Calculated properties

| compound | theory | remark | standard electrode potential relative to the standard hydrogen electrode (SHE) [V] |
|---|---|---|---|
| half-cell reaction [WOF2(OH)2]⁻(aq) + H2O + H⁺(aq) + e⁻ ⇌ [WF2(OH)3(H2O)]⁻(aq) in water | ωB97M-V/C-PCM//B3LYP-D4 with no outer waters | the same calculation in ωB97M-V/SMD missed its lab check | -1.03 |
| aqueous redox couple [TeO2F4]²⁻/[TeOF4]²⁻, written as [TeO2F4]²⁻ + 2 H⁺ + 2 e⁻ ⇌ [TeOF4]²⁻ + H2O | DLPNO-CCSD(T)/CBS//B3LYP-D4 plus ωB97M-V/SMD solvation with no outer waters | the same calculation in ωB97M-V/SMD missed its lab check; the method's mean absolute error on like measurements is 0.29 V | 1.05 |